Simulation summary

The reaction [C11H19O2]* + HfCp(NMe2)3 → NMe2* + [C11H19O2]Hf(C5H5)(NMe2)2* (HfCp(NMe2)3 = (cyclopentadienyl)tris(dimethylamido)hafnium) at a full inhibitor layer of 2,2,6,6-tetramethyl-3,5-heptanedione (enol) (bound by Hthd + OH* → C11H19O2* + H2O; 1.4 per nm²), less one molecule per cell, on amorphous SiO₂ film surface with an areal OH density of 4.1/nm² (1.45 nm² supercell) was studied in optB88-vdW//r2SCAN+rVV10 (remark: not checked against measurements; an unconfirmed saddle; one patch of a glass that a learned potential made; the slab has a lower form), where its transition-state level, with the zero of energy at the separated reactants equals 1.63 eV and its activation energy E_a referenced to the adsorbed state equals 2.97 eV.

The reaction Mo(CO)6 → Mo(CO)5* + CO* at a full inhibitor layer of octylphosphonic acid (bound by OctPO3H2 → PC8H18O3* + ½ H2; 5.4 per nm²) on clean W(110) (1.48 nm² supercell) was studied in r2SCAN+rVV10 (remark: not checked against measurements; from a constrained structure, not a true saddle; the inhibitors move aside, over an unknown barrier), where its transition-state level, with the zero of energy at the separated reactants equals 8.36 eV, its activation energy E_a referenced to the adsorbed state equals 8.87 eV and its inhibitor-induced shift in transition-state energy (inhibited minus uninhibited surface, each at its best site) equals 13.96 eV.

The reaction HfCl4 → HfCl3* + Cl* at a full inhibitor layer of acetylacetone (enol) (bound by Hacac → C5H7O2* + ½ H2; 3.3 per nm²), less one molecule per cell, on clean Mo(110) (1.54 nm² supercell) was studied in rev-vdW-DF2//r2SCAN+rVV10 (remark: not checked against measurements), where its transition-state level, with the zero of energy at the separated reactants equals -1.15 eV, its activation energy E_a referenced to the adsorbed state equals 0.10 eV, its inhibitor-induced shift in transition-state energy (inhibited minus uninhibited surface, each at its best site) equals 1.69 eV and its ΔE_r for forming the adsorbed products from the non-interacting reactants equals -1.35 eV.

The reaction Si-O + H2O → Si-OH + H-O of one molecule with one Si-O bond in amorphous HfSiO4 (lowest found in a search over such bonds) was studied in rev-vdW-DF2 on r2SCAN+rVV10 geometries (remark: barely checked against measurements; a learned potential made the glass; probably about 0.2 eV too low, to judge by coupled cluster on molecules; the search is unsure in glasses with a metal; the attacked bond doesn't fully break), where its ΔE‡ (relative to the separated gas molecule and glass) equals -0.18 eV.

Within HSE06-D3(BJ)//r2SCAN+rVV10, the reaction MoCl5 → MoCl4* + Cl* at a full inhibitor layer of benzenethiol (bound by PhSH + OH* → C6H5S* + H2O; 2.7 per nm²), less one molecule per cell, on amorphous Al₂O₃ film surface with an areal OH density of 7.2/nm² (1.11 nm² supercell) (remark: not checked against measurements; its electronic state is in doubt; one patch of a glass that a learned potential made; the slab has a lower form) is found to have a transition-state level, with the zero of energy at the separated reactants of -1.00 eV, an activation energy E_a referenced to the adsorbed state of 0.85 eV, an inhibitor-induced shift in transition-state energy (inhibited minus uninhibited surface, each at its best site) of 0.96 eV and a ΔE_r for forming the adsorbed products from the non-interacting reactants of -1.38 eV.

The reaction HfCp(NMe2)3 → C11H22HfN3* + H* (by C-H scission; HfCp(NMe2)3 = (cyclopentadienyl)tris(dimethylamido)hafnium) at a full inhibitor layer of butanethiol (bound by BuSH → C4H9S* + ½ H2; 6.1 per nm²) on bare Cu(111) (1.48 nm² cell) was studied in r2SCAN+rVV10 (remark: not checked against measurements; a surface atom is drawn up, over an unknown barrier; from a constrained structure, not a true saddle), where its transition-state level, with the zero of energy at the separated reactants equals 4.03 eV, its activation energy E_a referenced to the adsorbed state equals 4.51 eV and its inhibitor-induced shift in transition-state energy (inhibited minus uninhibited surface, each at its best site) equals 4.68 eV.

The reaction [C5H14NSi]* + HfCl4 → Cl* + [C5H14NSi]HfCl3* at a full inhibitor layer of (dimethylamino)trimethylsilane (bound by SiMe3(NMe2) → SiC5H14N* + ½ H2; 1.9 per nm²) on bare Ru(0001) (1.57 nm² cell) was studied in r2SCAN+rVV10 (remark: not checked against measurements), where its transition-state level, with the zero of energy at the separated reactants equals 0.63 eV, its activation energy E_a referenced to the adsorbed state equals 1.07 eV and its ΔE_r for forming the adsorbed products from the non-interacting reactants equals 0.03 eV.

Within PBE0-D3(BJ) on r2SCAN+rVV10 geometries, the reaction B-N + NH3 → B-NH2 + H-N of one molecule with one B-N bond in amorphous sp²-bonded BN (mean over 3 typical bonds) (remark: barely checked against measurements; the glass is a bond-switching model; probably about 0.2 eV too low, to judge by coupled cluster on molecules; at some sites the attacked bond doesn't fully break) is found to have a ΔE‡ (relative to the separated gas molecule and glass) of 1.69 eV.

The reaction Mg-O + H2O → Mg-OH + H-O of one molecule with one Mg-O bond in MgAl₂O₄ in the amorphous state (at one 2.14 Å bond picked for a low product, with the attacked Mg bonded to 5 O, and the leaving O to 2 Al and 2 Mg at angles of 106°, 116° and 130° to the bond) was studied in r2SCAN on r2SCAN+rVV10 geometries (remark: barely checked against measurements; a learned potential made the glass; other bonds change too; probably about 0.2 eV too low, to judge by coupled cluster on molecules; the search is unsure in glasses with a metal; includes a lasting rearrangement of the glass), where its ΔE‡ (relative to the separated gas molecule and glass) equals 0.30 eV.

Within HSE06-D3(BJ)//r2SCAN+rVV10 with a ωB97M-V cluster correction, the reaction N-H* + Ir(acac)3 → N-Ir(acac)2* + Hacac (first ligand exchange) on β-Si₃N₄(0001) terminated with 6.0 NH₂ and 6.0 NH groups per nm² (1.50 nm² surface cell) (remark: r2SCAN+rVV10 missed its lab check on barriers; a structure isn't fully relaxed) is found to have a ΔE‡ measured from the infinitely separated reactants of 0.79 eV.

Within r2SCAN+rVV10, the reaction Si-CH3 + H2 → Si-H + CH4 of one molecule with one Si-CH3 bond in amorphous carbon-doped silicon oxide (SiCOH) with a methyl/Si molar ratio of one third (represented by Si₃₀C₁₀O₅₅H₃₀) (for one 1.83 Å Si–C bond selected for low product energy, attacked Si coordinated by 3 O and 1 C, leaving C by 3 H and 1 Si, at 110°, 111° and 112° to the breaking bond) (remark: barely checked against measurements; the glass is a bond-switching model; other bonds change too; probably about 0.2 eV too low, to judge by coupled cluster on molecules) is found to have a ΔE‡ (relative to the separated gas molecule and glass) of 2.76 eV and an E_act with respect to the molecule's most favorable state next to the bond of 2.54 eV.

The reaction O-H* + HfCp(NMe2)3 → O-Hf(C5H5)(NMe2)2* + HNMe2 (HfCp(NMe2)3 = (cyclopentadienyl)tris(dimethylamido)hafnium) at a full inhibitor layer of trichloro(propyl)silane (bound by Si(nPr)Cl3 + H* → SiC3H7Cl2* + HCl; 2.5 per nm²), less one molecule per cell, on amorphous HfO₂ film surface with an areal OH density of 6.7/nm² (1.19 nm² supercell) was studied in HSE06-D3(BJ)//r2SCAN+rVV10 (remark: not checked against measurements; a surface atom is drawn up, over an unknown barrier; from a constrained structure, not a true saddle; one patch of a glass that a learned potential made; the top may be a constrained point on the way into the layer), where its transition-state level, with the zero of energy at the separated reactants equals 0.36 eV and its inhibitor-induced shift in transition-state energy (inhibited minus uninhibited surface, each at its best site) equals 2.11 eV.

The reaction [C6H6N]* + RuCp2 → C5H5* + [C6H6N]Ru(C5H5) (RuCp2 = bis(cyclopentadienyl)ruthenium) at a full inhibitor layer of aniline (bound by aniline → C6H6N* + ½ H2; 4.5 per nm²) on clean TiN(100) (1.78 nm² supercell) was studied in rev-vdW-DF2//r2SCAN+rVV10 (remark: not checked against measurements; from a constrained structure, not a true saddle), where its transition-state level, with the zero of energy at the separated reactants equals 4.63 eV.

The reaction MoCl5 → MoCl4* + Cl* at a full inhibitor layer of butanethiol (bound by BuSH + OH* → C4H9S* + H2O; 2.7 per nm²), less one molecule per cell, on amorphous TiO₂ film surface with an areal OH density of 4.1/nm² (1.46 nm² supercell) was studied in r2SCAN+rVV10 (remark: not checked against measurements; from a constrained structure, not a true saddle; one patch of a glass that a learned potential made; the top may be a constrained point on the way into the layer), where its transition-state level, with the zero of energy at the separated reactants equals -0.56 eV and its inhibitor-induced shift in transition-state energy (inhibited minus uninhibited surface, each at its best site) equals 0.85 eV.

Within r2SCAN+rVV10, the reaction Si-Si + H2O → Si-OH + H-Si of one molecule with one Si-Si bond in x = 1.75 composition of a-SiOₓ modeled by Si₄₀O₇₀ (at one 2.29 Å bond picked for a low transition state and as typical, with the attacked Si bonded to 3 O and 1 Si, and the leaving Si to 3 O and 1 Si at angles of 100°, 109° and 120° to the bond) (remark: barely checked against measurements; the glass is a bond-switching model; other bonds change too; probably about 0.2 eV too low, to judge by coupled cluster on molecules) is found to have a ΔE‡ (relative to the separated gas molecule and glass) of 1.65 eV and an E_act with respect to the molecule's most favorable state next to the bond of 1.47 eV.

The reaction Si-CH3 + NH3 → Si-NH2 + CH4 of one molecule with one Si-CH3 bond in organosilicate glass (SiCOH) with CH3/Si = 2/3 (Si₂₇C₁₈O₄₅H₅₄ model) (at a typical Si–C linkage of 1.83 Å, target Si bonded to 3 O and 1 C, leaving C to 3 H and 1 Si, with Si–C–X angles of 108°, 111° and 113°) was studied in r2SCAN on r2SCAN+rVV10 geometries (remark: barely checked against measurements; the glass is a bond-switching model; probably about 0.2 eV too low, to judge by coupled cluster on molecules), where its ΔE‡ (relative to the separated gas molecule and glass) equals 2.47 eV and its E_act with respect to the molecule's most favorable state next to the bond equals 2.55 eV.